{"compound": "amorphous InGaZnO4 of low density (5.24 g/cm³)", "system": "O atom (neighbours Zn at 1.92 Å (which has 3 O), In at 2.14 Å (5 O), Zn at 2.25 Å (4 O), In at 2.37 Å (3 O); 2.11 Å from the defect) at an O vacancy holding one H (charge -1; as H on metal; the missing O was bonded to 1 In, 1 Ga and 1 Zn; nearest metals Zn at 1.6 Å, Ga at 2.1 Å, In at 2.7 Å, In at 3.6 Å and In at 3.7 Å)", "method": "LAK ΔSCF on r2SCAN geometries", "remark": "not checked against measurements; a learned potential made the glass; metals trap two of the electrons, and in HSE06 such forms are almost never as stable as charge +1; includes a lasting rearrangement of the glass; without the cell's charged background, about 0.2 eV higher per unit of positive charge", "O 1s core-level binding energy shift relative to the O average in the defect-free film [eV]": -0.20}